With PBEsol ΔSCF on r2SCAN+rVV10 geometries, we obtain for a Cl atom (bonded to Ga of the surface) of reacted SiCl4 (split into Cl3Si (on Ga and N) and Cl (on Ga)) on bare GaN(10-10) surface (surface coverage 1.01 nm⁻²) (remark: its lab check passed, but had no case like this; other products may be lower) a core-level Cl 2p3/2 binding energy (from the vacuum level of the adsorbate-free surface, calibrated to one measured line) of 203.41 eV.
With PBEsol ΔSCF on r2SCAN+rVV10 geometries, we obtain for a Cl atom (bonded to Ga; one of 5 alike) of intact adsorbed Ga2Cl6 on α-cristobalite SiO2(101) with 4.9 Q³ silanols/nm² (surface coverage 0.61 nm⁻²) (remark: its lab check passed, but had no case like this; partly dissociated, with a bond stretched by over 18%) a core-level Cl 2p3/2 binding energy (from the vacuum level of the adsorbate-free surface, calibrated to one measured line) of 205.27 eV.
Calculations on a Cl atom (in AlClHO; bonded to Al) of the adsorbed product of the step O-AlMeCl* + H2O → O-AlCl(OH)* + CH4 (earlier: AlMe2Cl monomer binds at O-H and loses Me as CH4) on hydroxylated m-HfO2(-111) slab with 2.3 singly coordinated and 2.3 bridge-bonded OH groups per nm² of surface (surface coverage 0.76 nm⁻²) with PBEsol ΔSCF on r2SCAN+rVV10 geometries (remark: its lab check passed, but had no case like this; the product may have lower forms) yield a core-level Cl 2p3/2 binding energy (from the vacuum level of the adsorbate-free surface, calibrated to one measured line) of 204.46 eV.
With HSE06 ΔSCF on r2SCAN+rVV10 geometries, we obtain for a surface Cl atom (bonded to Si of the adsorbate; 3.5 Å above the adsorbate-free surface's top heavy atom) beside reacted SiH2I2 (split into ClH2ISi (with Cl from the slab, with no bond to the surface) and I (on Ge)) on Cl/Si0.5Ge0.5(100)-(2×1) with two Cl per dimer, one on each atom (surface coverage 0.82 nm⁻²) (remark: its lab check passed, but had no case like this; one random arrangement of the alloy; other products may be lower) a core-level Cl 2p3/2 binding energy (from the vacuum level of the adsorbate-free surface, calibrated to one measured line) of 205.22 eV.
With RPBE ΔSCF on r2SCAN+rVV10 geometries, we obtain for a Cl atom (bonded to 3 W of the surface) of the adsorbed product of the step AlCl3 → AlCl2* + Cl* on bare W(110) (coverage 0.88 per nm²) (remark: its lab check passed, but had no case like this; the product may have lower forms) a core-level Cl 2p3/2 binding energy (from the Fermi level, calibrated to one measured line) of 199.63 eV.
With RPBE ΔSCF on r2SCAN+rVV10 geometries, we obtain for a Cl atom (in Cl4MoO; bonded to Mo) of reacted MoOCl4 (split into Cl4Mo (on N and Ta) and O (on Ta)) on clean (100) facet of the cubic polymorph of TaN (distorted structure) (surface coverage 0.65 nm⁻²) (remark: its lab check passed, but had no case like this; the thin slab distorts; the surface is metastable, as it has a lower form; the slab is probably too thin, so it may be 0.4 eV off; other products may be lower) a core-level Cl 2p3/2 binding energy (from the Fermi level, calibrated to one measured line) of 197.37 eV.
Calculations on a Cl atom (in Cl4W; bonded to W, and to Ti of the surface; one of 4 alike) of reacted WCl6 (split into Cl4W (on N and Ti) and 2 × Cl (on Ti)) on bare TiN(100) surface (surface coverage 0.86 nm⁻²) with r2SCAN ΔSCF on r2SCAN+rVV10 geometries (remark: its lab check passed, but had no case like this; other products may be lower) yield a core-level Cl 2p3/2 binding energy (from the Fermi level, calibrated to one measured line) of 199.12 eV.
Calculations on a Cl atom (in Cl5W; bonded to W; Cl-W 2.37 Å) of reacted WCl6 (split into Cl5W (on Co and Si) and Cl (on Si)) on pristine CoSi2(111) terminated by a complete Si–Co–Si triple layer (surface coverage 0.91 nm⁻²) with PBEsol ΔSCF on r2SCAN+rVV10 geometries (remark: its lab check passed, but had no case like this; other products may be lower; a charge-transfer final state, so the main line may lie higher) yield a core-level Cl 2p3/2 binding energy (from the Fermi level, calibrated to one measured line) of 197.44 eV.
Calculations on a Cl atom (bonded to 2 La of the surface; accepting 2 H bonds from O) of reacted HCl (split into Cl (on La) and H (on O)) on hydroxylated hexagonal La2O3(0001), with 10.0 OH per nm² (coverage 0.83 per nm²) with r2SCAN ΔSCF on r2SCAN+rVV10 geometries (remark: its lab check passed, but had no case like this; one of several forms of this termination; the surface is metastable, as it has a lower form; other products may be lower; a little less sure, as it converged slowly) yield a core-level Cl 2p3/2 binding energy (from the vacuum level of the adsorbate-free surface, calibrated to one measured line) of 201.71 eV.
Calculations on a Cl atom (bonded to Si, and to Zr of the surface; one of 2 alike) of intact adsorbed SiHCl3 on OH-terminated m-ZrO2(-111) (4.5 bridging OH nm⁻²) (surface coverage 0.75 nm⁻²) with r2SCAN ΔSCF on r2SCAN+rVV10 geometries (remark: its lab check passed, but had no case like this; at best metastable, as a reacted form is lower; a bond of the surface opens) yield a core-level Cl 2p3/2 binding energy (from the vacuum level of the adsorbate-free surface, calibrated to one measured line) of 203.25 eV.
With RPBE ΔSCF on r2SCAN+rVV10 geometries, we obtain for a Cl atom (bonded to 2 Cu of the surface) of the adsorbed product of the step SiH2Cl2 → SiH2Cl* + Cl* on bare Cu(110) (coverage 0.93 per nm²) (remark: its lab check passed, but had no case like this; the product may have lower forms) a core-level Cl 2p3/2 binding energy (from the Fermi level, calibrated to one measured line) of 198.10 eV.
Calculations on a Cl atom (in Cl2Zr; bonded to Zr, and to Si of the surface) of reacted ZrCl4 (split into Cl2Zr (on N and Si) and 2 × Cl (on Si)) on clean β-Si3N4(10-10) surface (surface coverage 0.76 nm⁻²) with PBEsol ΔSCF on r2SCAN+rVV10 geometries (remark: its lab check passed, but had no case like this; other products may be lower) yield a core-level Cl 2p3/2 binding energy (from the vacuum level of the adsorbate-free surface, calibrated to one measured line) of 206.45 eV.
With HSE06 ΔSCF on r2SCAN+rVV10 geometries, we obtain for a Cl atom (in Cl3Si; bonded to Si, and to Zn of the surface; Cl-Si 2.10 Å, Cl-surface Zn 2.56 Å) of the adsorbed product of the step Si2Cl6 → SiCl3* + SiCl3* (SiCl3 = trichlorosilyl) on clean wurtzite ZnO(10-10) (surface coverage 0.75 nm⁻²) (remark: its lab check passed, but had no case like this; the product may have lower forms) a core-level Cl 2p3/2 binding energy (from the vacuum level of the adsorbate-free surface, calibrated to one measured line) of 205.77 eV.
Calculations on a Cl atom (bonded to 3 Ni of the surface) of reacted MoO2Cl2 (split into ClMoO2 (on Ni) and Cl (on Ni)) on pristine Ni(111) (surface coverage 1.20 nm⁻²) with RPBE ΔSCF on r2SCAN+rVV10 geometries (remark: its lab check passed, but had no case like this; other products may be lower) yield a core-level Cl 2p3/2 binding energy (from the Fermi level, calibrated to one measured line) of 198.60 eV.
With r2SCAN ΔSCF on r2SCAN+rVV10 geometries, we obtain for a Cl atom (bonded to Mo, and to Ti of the surface; Cl-Mo 2.43 Å, Cl-surface Ti 2.65 Å) of intact adsorbed MoOCl4 on bare anatase TiO2(101) (coverage 0.86 per nm²) (remark: its lab check passed, but had no case like this; partly dissociated, with a bond stretched by over 18%; at best metastable, as a reacted form is lower) a core-level Cl 2p3/2 binding energy (from the vacuum level of the adsorbate-free surface, calibrated to one measured line) of 204.10 eV.
With r2SCAN ΔSCF on r2SCAN+rVV10 geometries, we obtain for a Cl atom (in Cl3Si; bonded to Si; one of 3 alike) of reacted SiCl4 (split into Cl3Si (on P) and Cl (on In)) on bare InP(110) (coverage 0.68 per nm²) (remark: its lab check passed, but had no case like this; other products may be lower) a core-level Cl 2p3/2 binding energy (from the vacuum level of the adsorbate-free surface, calibrated to one measured line) of 205.10 eV.
With HSE06 ΔSCF on r2SCAN+rVV10 geometries, we obtain for a Cl atom (bonded to 2 Ga of the surface) of reacted Cl2 (split into Cl (on O) and Cl (on Ga)) on clean β-Ga2O3(010) surface (surface coverage 0.73 nm⁻²) (remark: its lab check passed, but had no case like this; the surface is metastable, as it has a lower form; other products may be lower) a core-level Cl 2p3/2 binding energy (from the vacuum level of the adsorbate-free surface, calibrated to one measured line) of 205.55 eV.
Calculations on a Cl atom (bonded to Si; Cl-Si 2.13 Å) of intact adsorbed SiCl4 on silicon (100) surface (2×1) whose dimers each carry one hydrogen atom and one NH2 group, with all the groups on the same side of the row (surface coverage 0.85 nm⁻²) with PBEsol ΔSCF on r2SCAN+rVV10 geometries (remark: its lab check passed, but had no case like this) yield a core-level Cl 2p3/2 binding energy (from the vacuum level of the adsorbate-free surface, calibrated to one measured line) of 203.16 eV.